Computed values

Crystal  Space group  Theory  Remark  Result
tetragonal BaTcO4  I41/a  r2SCAN meta-GGA  -  average spin moment per Tc atom including induced moments 1 μ_B
orthorhombic Hf3Mn4P4  Immm  r2SCAN meta-GGA  -  average spin moment per Mn atom including induced moments 2.28 μ_B
rhombohedral BaOsCl6  R-3m  r²SCAN+rVV10  -  average spin moment per Os atom including induced moments 2 μ_B
tetragonal LiPbWF8  I-4  r²SCAN+U  -  average spin moment per W atom including induced moments 1 μ_B
tetragonal ScMgRu4Ga2  P4/mmm  r2SCAN meta-GGA  -  average spin moment per Ru atom including induced moments 0.48 μ_B
tetragonal CuMgO2  I41/amd  r²SCAN+U  -  average spin moment per Cu atom including induced moments 1 μ_B
monoclinic HgCo2Cl6  C2/c  r²SCAN+U+rVV10  -  average spin moment per Co atom including induced moments 3 μ_B
tetragonal MnZr(AsO4)2  I-4m2  r²SCAN+U  -  average spin moment per Mn atom including induced moments 5 μ_B
BaMnGa2Ge  P4/mmm  r2SCAN meta-GGA  -  average spin moment per Mn atom including induced moments 1.94 μ_B
NiIr2Pd  R-3m  r2SCAN meta-GGA  -  average spin moment per Ni atom including induced moments 0.56 μ_B
hexagonal V2CSe  P63/mmc  r2SCAN meta-GGA  With all its spins parallel, the crystal lies 3.1 meV per spin above this order in r2SCAN, which is far less than in the model. So its spins don't follow the model, and none of these values can be relied on  average spin moment per V atom including induced moments 0.53 μ_B
orthorhombic Co2(TeO3)F2  Pnma  r²SCAN+U  -  average spin moment per Co atom including induced moments 3 μ_B